Calculations on Sc₂NiSi in Amm2 with r2SCAN+rVV10 yield a K0 of 102 GPa.
Calculations on BaNi₄O₈ in P1̄ with r2SCAN+U yield a K0 of 94 GPa.
Calculations on CaBi₆O₄(PO₄)₄ in P1̄ with r2SCAN yield a K0 of 69 GPa.
Calculations on Al₈Te₁₂S₃ in C2/c with r2SCAN+rVV10 yield a K0 of 30 GPa.
Calculations on Cs₂HgSiTe₄ in I4̄2m with r2SCAN+rVV10 yield a K0 of 20 GPa.
With r2SCAN, we obtain for Er₃AlN in Pm3̄m a K0 of 102 GPa.
With r2SCAN+rVV10, we obtain for In₃₂BP₃₁ in P4̄3m a K0 of 70 GPa.
Calculations on Sr₄Cu₂O₇ in P2₁/c with r2SCAN yield a K0 of 106 GPa.
Calculations on Cr₂Co₂₁B₆ in Fm3̄m with r2SCAN yield a K0 of 212 GPa.
Calculations on Hf₃Fe₈Ga in R3m with r2SCAN yield a K0 of 150 GPa.
With r2SCAN+rVV10, we obtain for Bi3AsTe6 in R3m a K0 of 30 GPa.
With r2SCAN+D4, we obtain for HfSiTe in P4/nmm a K0 of 49 GPa.
Calculations on CaNiSi₂ in Cmcm with r2SCAN yield a K0 of 102 GPa.
Calculations on YNiAl₃ in Pnma with r2SCAN yield a K0 of 101 GPa.
With r2SCAN, we obtain for ScTaO₄ in Pbcn a K0 of 219 GPa.
Calculations on WO(SO₄)₂ in P2₁/c with r2SCAN+rVV10 yield a K0 of 18 GPa.